First-principles data

Compound  Space group  System  Functional  Remark  Result
Cu2PbSnTe4  I-4  (100) plane strained biaxially by +1.6%  PBEsol  -  unit-cell parameter c 12.74 Å; mass density 6.250 g/cm^3; average nearest-neighbor distance 2.658 Å; smallest first-neighbour distance of tin 2.868 Å; longest Sn bond length in the first coordination shell 2.884 Å; lattice strain Δd/d0 of the (100) planes -2.680 %
Sr2ZrTiO6  Pmm2  -  SevenNet-0 (machine-learned potential)  -  volume per atom 13.8 A^3/atom
LaSc2S4I  P4/mmm  -1% uniaxial strain along [100]  HSE03  -  calculated minimum direct band gap 1.327 eV
BaGa2H2  P-3m1  -  PBEsol  doubtful  average nearest-neighbor distance 1.879 Å
RbYSn2O6  I-42m  -  PBEsol  -  harmonic mean of the directional hole effective masses 1.199 mₑ
RbKCu2O4  Amm2  (001) plane strained biaxially by -0.8%  PBEsol  -  a-axis lattice constant 5.384 Å; cell length b 4.639 Å; unit-cell parameter c 11.67 Å; mass density 3.596 g/cm^3; average nearest-neighbor distance 2.043 Å; smallest first-neighbour distance of rubidium 2.728 Å
ZnTe  F-43m  -0.5% biaxial strain in the (001) plane  LAK  -  ΔE vs. the undeformed cell 0.115 meV per atom; average in-plane normal stress (+ tensile, − compressive) -0.275 GPa
AlCu  P-1  -  PBEsol  -  DOS near EF (about ±0.2 eV) 0.214 states/eV per atom